DFT results

InGaZnO₄ (R3m) containing 1.4×10²¹ cm⁻³ of Nb_Ga defects (11.1% of Ga sites), crystal with Ga and Zn in separate layers, periodic array of neutral dopants, at the undoped r2SCAN lattice, site symmetry m, no spin-orbit coupling | HSE06 on r²SCAN geometries (remark: not checked against measurements; another form is close in energy, and other methods may prefer it) | computed mean energy of the majority-spin Nb d level in the gap (above the valence band edge): 2.88 eV | computed bottom of the majority-spin Nb d level in the gap (above the valence band edge): 2.88 eV | computed top of the majority-spin Nb d level in the gap (above the valence band edge): 2.89 eV | filling of the majority-spin Nb d level in the gap: 100 % | share on Nb of the majority-spin Nb d level in the gap: 76 %
β-Ga₂O₃ (space group C2/m) doped with 1.6×10²¹ cm⁻³ Nb (4.17% substitution on the Ga sublattice), periodic array of neutral dopants, site beside 6 O, at the undoped r2SCAN lattice, site symmetry m, no spin-orbit coupling | LAK on r²SCAN geometries (remark: not checked against measurements; dopant states pin the Fermi level, so the carrier count is an estimate) | computed mean energy of the majority-spin Nb d level in the gap (above the valence band edge): 3.37 eV | computed bottom of the majority-spin Nb d level in the gap (above the valence band edge): 3.32 eV | computed top of the majority-spin Nb d level in the gap (above the valence band edge): 3.41 eV | filling of the majority-spin Nb d level in the gap: 100 % | share on Nb of the majority-spin Nb d level in the gap: 82 %
SnO2 (P42/mnm) with Nb on 6.25% of the Sn sites (1.7×10²¹ cm⁻³), periodic array of neutral dopants, at the undoped r2SCAN lattice, no spin-orbit coupling | HSE06 on r²SCAN geometries (remark: not checked against measurements) | computed mean energy of the majority-spin Nb d level in the gap (above the valence band edge): 2.95 eV | computed bottom of the majority-spin Nb d level in the gap (above the valence band edge): 2.94 eV | computed top of the majority-spin Nb d level in the gap (above the valence band edge): 2.96 eV | filling of the majority-spin Nb d level in the gap: 100 % | share on Nb of the majority-spin Nb d level in the gap: 76 %